DFT results

crystal  case  theory  remark  result
all-bcc Mo(110)/Ta(110)/Mo(110) junction with 7 atomic layers of Ta  listed from the bottom up, strained by up to 3.1%, close-packed rows parallel  DFT (r2SCAN)  an idealized interface  d_interlayer (bottom Mo/Ta) 2.27 angstrom; shortest Mo–Ta distance across the interface between the lower Mo and the Ta layer 2.77 angstrom
fcc Cu(111) / L12 Al3Li(111) junction  listed from the bottom up, matched at 19:4 surface cells, strained by up to 1.3%, each crystal's close-packed rows turned from the last one's by 23°  DFT (r2SCAN)  an idealized interface; a layer is distorted or partly rebuilt  interlayer spacing between the lower Cu and the upper Al3Li 2.03 angstrom; minimum Cu–Li distance across the lower Cu/upper Al3Li interface 2.51 angstrom; minimum Cu–Al distance across the lower Cu/upper Al3Li interface 2.37 angstrom
fcc Cu(111)/CsCl-type RuAl(110) interface  listed from the bottom up, matched at 12:5 surface cells, strained by up to 1.9%, each crystal's close-packed rows turned from the last one's by 5°  DFT (r2SCAN)  an idealized interface  interlayer spacing between the lower Cu and the upper RuAl 2.20 angstrom; minimum Cu–Al distance across the lower Cu/upper RuAl interface 2.54 angstrom; minimum Cu–Ru distance across the lower Cu/upper RuAl interface 2.54 angstrom
the bcc W(110) / 2 atomic planes of bcc Ta(110) / bcc W(110) junction  listed from the bottom up, strained by up to 2.7%, close-packed rows parallel  DFT (r2SCAN)  an idealized interface  d_interlayer (bottom W/Ta) 2.28 angstrom; shortest W–Ta distance across the interface between the lower W and the Ta layer 2.79 angstrom
δ-Ni2Si(010) / 4 atomic planes of hcp Ru(0001) / δ-Ni2Si(010) junction  listed from the bottom up, matched at 2:11:2 surface cells, strained by up to 2.3%, each crystal's close-packed rows turned from the last one's by 1° then 1°  DFT (r2SCAN)  an idealized interface  interlayer spacing (between the lower Ni2Si and the Ru) 2.12 Å; Si–Ru distance of closest approach between the Ru interlayer and the Ni2Si beneath it 2.40 angstrom; Ni–Ru distance of closest approach between the Ru interlayer and the Ni2Si beneath it 2.44 angstrom
Al-terminated θ-CuAl2(110) / 4 atomic planes of W2N (fcc metal with ordered N in half of its octahedral holes)(001) / Al-terminated θ-CuAl2(110) junction  listed from the bottom up, matched at 5:6:5 surface cells, strained by up to 3.7%, each crystal's close-packed rows turned from the last one's by 16° then 16°  DFT (r2SCAN)  an idealized interface; a lower structure may exist  interface distance d_int between W2N and the bottom CuAl2 1.88 angstrom; nearest-neighbour Al–N spacing (minimum) between the underlying CuAl2 and the W2N 2.06 angstrom; nearest-neighbour Al–W spacing (minimum) between the underlying CuAl2 and the W2N 2.56 angstrom; nearest-neighbour Cu–N spacing (minimum) between the underlying CuAl2 and the W2N 2.93 angstrom; nearest-neighbour Cu–W spacing (minimum) between the underlying CuAl2 and the W2N 2.54 angstrom
fcc Cu(111)/MnP-type NiSi(010) interface  listed from the bottom up, matched at 16:3 surface cells, strained by up to 2.4%, each crystal's close-packed rows turned from the last one's by 9°  DFT (r2SCAN)  an idealized interface  interlayer spacing between the lower Cu and the upper NiSi 2.05 angstrom; minimum Cu–Si distance across the lower Cu/upper NiSi interface 2.25 angstrom; minimum Cu–Ni distance across the lower Cu/upper NiSi interface 2.39 angstrom
bcc-Mo(110)/B1-TaC(001)/bcc-Mo(110) trilayer with 4 atomic layers of TaC  listed from the bottom up, matched at 7:5:7 surface cells, strained by up to 0.8%, each crystal's close-packed rows turned from the last one's by 9° then 9°  DFT (r2SCAN)  an idealized interface  interlayer separation, TaC to upper molybdenum 2.18 angstrom; shortest C-Mo distance across the top TaC/Mo interface 2.14 angstrom; shortest Ta-Mo distance across the top TaC/Mo interface 2.63 angstrom
Ti-terminated rock-salt TiN(111) / L12 Al3Sc(111) junction  listed from the bottom up, matched at 4:1 surface cells, strained by up to 1.8%, close-packed rows parallel  DFT (r2SCAN)  an idealized interface  interlayer spacing (between the lower TiN and the upper Al3Sc) 2.31 Å; shortest N(lower TiN)–Al(upper Al3Sc) interatomic distance 3.80 angstrom; shortest Ti(lower TiN)–Al(upper Al3Sc) interatomic distance 2.81 angstrom; shortest Ti(lower TiN)–Sc(upper Al3Sc) interatomic distance 3.00 angstrom
MoSi2–TiN–MoSi2 sandwich (electrodes: C11b (110), interlayer: N-terminated NaCl-structure (111), 7 atomic planes)  listed from the bottom up, matched at 3:7:3 surface cells, strained by up to 0.8%, each crystal's close-packed rows turned from the last one's by 19° then 19°  DFT (r2SCAN)  an idealized interface  vertical distance between the facing atomic planes of TiN and the MoSi2 above it 1.66 angstrom; shortest N–Si interatomic distance at the upper MoSi2/TiN interface 1.82 angstrom; shortest N–Mo interatomic distance at the upper MoSi2/TiN interface 2.11 angstrom; shortest Ti–Si interatomic distance at the upper MoSi2/TiN interface 2.97 angstrom; shortest Ti–Mo interatomic distance at the upper MoSi2/TiN interface 2.80 angstrom
hcp Ru(0001) / 3 atomic planes of N-terminated rock-salt TiN(111) / CsCl-type RuAl(110) junction  listed from the bottom up, matched at 12:10:6 surface cells, strained by up to 3.8%, each crystal's close-packed rows turned from the last one's by 27° then 21°  DFT (r2SCAN)  an idealized interface  vertical distance between the facing atomic planes of TiN and the RuAl above it 1.61 angstrom; shortest N–Al interatomic distance at the upper RuAl/TiN interface 1.88 angstrom; shortest N–Ru interatomic distance at the upper RuAl/TiN interface 1.95 angstrom; shortest Ti–Al interatomic distance at the upper RuAl/TiN interface 2.87 angstrom; shortest Ti–Ru interatomic distance at the upper RuAl/TiN interface 2.65 angstrom
the fcc Ir(111) / 4 atomic planes of bcc W(110) / fcc Ir(111) junction  listed from the bottom up, matched at 15:14:15 surface cells, strained by up to 1.8%, each crystal's close-packed rows turned from the last one's by 11° then 11°, the two leads aligned  DFT (r2SCAN)  an idealized interface  d_interlayer (bottom Ir/W) 2.29 angstrom; shortest Ir–W distance across the interface between the lower Ir and the W layer 2.48 angstrom